Simulation summary

| Formula | Space group | Case | Theory | Remark | Surface energy σ [J/m^2] |
|---|---|---|---|---|---|
| CaPdPtGe2(100) slab | I-4m2 | t_film = 8.6 Å | SevenNet-0 (machine-learned potential) | - | 0.64 |
| Mn2Zr2CGe2(100) slab | I4/mmm | t_film = 3.8 Å | HSE06 hybrid DFT | doubtful: it includes the strain energy of another functional's geometry | 1.61 |
| Mg4MnPd5(110) slab | P4/mmm | t_film = 4.3 Å | HSE12s | not the ground state; doubtful: it includes the strain energy of another functional's geometry | 1.12 |
| CeIrSb(010) slab | Pnma | t_film = 6.8 Å | r2SCAN+SOC | doubtful: it includes the strain energy of another functional's geometry | 1.17 |
| CsBr2(110) slab | I4/mmm | t_film = 10.3 Å | SevenNet-0+D3(BJ) (machine-learned potential) | - | 0.12 |
| TiNb2N3 | P-6m2 | (11-20) surface, 5.8 Å film | SevenNet-0 (machine-learned potential) | - | 2.24 |
| Ni8SnAs2 | P-1 | (100) surface, 12.3 Å film | r2SCAN meta-GGA | - | 1.42 |
| CaTi2Ir3(101) slab | P4/mmm | t_film = 8.7 Å | r2SCAN+SOC | doubtful: it includes the strain energy of another functional's geometry | 2.26 |
| AgAl8(110) slab | I4/mmm | t_film = 12.1 Å | TM | doubtful: it includes the strain energy of another functional's geometry | 1.31 |
| Cd4SnSe5(100) slab | I4/mmm | t_film = 8.0 Å | DFT (PBEsol) | - | 0.36 |
| NpNi2Ge2(100) slab | I4/mmm | t_film = 4.0 Å | rVV10 | not the ground state | 1.35 |
| Cd4ZnTe5 | Cm | (010) surface, 6.8 Å film | HSE06 hybrid DFT | - | 0.26 |
| MgY6Ru5 | Immm | (001) surface, 14.4 Å film | DFT (PBEsol) | - | 1.66 |
| FePd2Cu(100) slab | I4/mmm | t_film = 7.8 Å | PET-OMat-S (machine-learned potential) | - | 1.67 |
| CaYAgS3(100) slab | P2_1/m | t_film = 7.3 Å | HSE06 hybrid DFT | - | 0.87 |
| ordered In0.8Al0.2As0.6Sb0.4(010) slab | Cm | t_film = 8.7 Å | r2SCAN+D4 | doubtful: it includes the strain energy of another functional's geometry | 0.60 |
| IrCo8(001) slab | I4/mmm | t_film = 7.0 Å | HSE06 hybrid DFT | doubtful: it includes the strain energy of another functional's geometry | 1.95 |
| CdSnS2 | P63mc | (11-20) surface, 10.2 Å film | r2SCAN+SOC | doubtful: it includes the strain energy of another functional's geometry | 0.16 |
| Sc5ZrRh4(110) slab | P4/mmm | t_film = 9.0 Å | r2SCAN meta-GGA | - | 1.61 |
| Fe3PtNi3(100) slab | I4mm | t_film = 6.4 Å | PET-OMat-S (machine-learned potential) | doubtful: the cell's symmetry or starting geometry may have kept it from a lower structure | 2.26 |
| NaCoNi2O6(100) slab | C2/m | t_film = 9.3 Å | r2SCAN meta-GGA | - | 1.55 |
| PtGaAl4(110) slab | I4_1/amd | t_film = 10.5 Å | r2SCAN+SOC | - | 1.36 |
| Sc3SiN | P4/mbm | (100) surface, 12.1 Å film | r2SCAN meta-GGA | - | 1.45 |
| Sr2HfSnO6(100) slab | I4/m | t_film = 8.5 Å | r2SCAN meta-GGA | - | 1.43 |
| Y8Zn2In(010) slab | C2/m | t_film = 7.7 Å | r2SCAN meta-GGA | - | 1.00 |
| μ-Ta7Fe6(10-11) slab | - | t_film = 12.5 Å | DFT (PBEsol) | - | 3.37 |
| ordered Ta0.5Nb0.5C(001) slab | I4_1/amd | t_film = 8.9 Å | DFT (PBEsol) | - | 1.77 |
| Sc2Ir3Zn(11-20) slab | P-3m1 | t_film = 13.3 Å | r2SCAN meta-GGA | - | 2.06 |
| Sc4AsTe4(010) slab | C2/m | t_film = 6.0 Å | PET-OMat-S (machine-learned potential) | - | 0.73 |
| ordered In0.5Al0.5P0.5Sb0.5(11-20) slab | R3m | t_film = 4.2 Å | r2SCAN+rVV10 | - | 0.45 |
| Mn3Sb2 | R-3m | (10-11) surface, 4.5 Å film | vdW-DF-cx+SOC | doubtful: it includes the strain energy of another functional's geometry | 1.04 |
| Sc3GeTe2(001) slab | Fddd | t_film = 12.0 Å | PET-OMAD-S (machine-learned potential) | - | 1.43 |